Crystal, Case, Functional, Remark, Result
amorphous In-Zn-O with In:Zn = 1:1, "In atom (bonded to 5 O at 2.08 to 2.18 Å), melt-quench model no. 2, without defects", DFT-r2SCAN, "such values missed their lab check, which had only other elements; a learned potential made the glass; the sign means little, as η is near 1", ¹¹⁵In NQCC (C_Q) 182 MHz; asymmetry parameter η of the electric field gradient tensor 0.97
amorphous 2:1:1 indium-gallium-zinc oxide, "In atom (bonded to 6 O at 2.08 to 2.36 Å), melt-quench model no. 1, without defects", r2SCAN with semicore states, "such values missed their lab check, which had only other elements; a learned potential made the glass", ¹¹⁵In NQCC (C_Q) 298 MHz
amorphous InGaZnO4, "In atom (bonded to 5 O at 2.06 to 2.22 Å), defect-free, quenched sample 5", LAK on r2SCAN geometries, "such values missed their lab check, which had only other elements; a learned potential made the glass; the sign means little, as η is near 1", ¹¹⁵In NQCC (C_Q) -213 MHz
amorphous 5:1:6 indium-gallium-zinc oxide, "In atom (bonded to 5 O; 3.91 Å from the defect) at an O vacancy holding one H (charge +1; as H on metal; the missing O was bonded to 2 In and 2 Zn; nearest metals Zn at 1.9 Å, In at 2.0 Å, In at 2.2 Å, Zn at 2.4 Å and Zn at 3.0 Å)", HSE06 on r2SCAN geometries, "such values missed their lab check, which had only other elements; a learned potential made the glass", ¹¹⁵In NQCC (C_Q) -337 MHz